Computed values

Calculations on Pb2STe [Pmc21] with DFT-HSE06 (remark: doubtful: it relaxed to a cell whose proportions differ from the given one's by over 8%) yield a calculated band gap Eg of 1.6 eV.